Calculations on TiRh4Al5 (space group P4/mmm) (-2.25% biaxial strain in the (001) plane, other dimensions held) with r2SCAN yield a density of states within about 0.2 eV of the Fermi energy of 0.305 states/eV per atom, a ΔE vs. the undeformed cell of 20.68 meV per atom and a mean in-plane normal stress in the tension-positive convention of -10.88 GPa.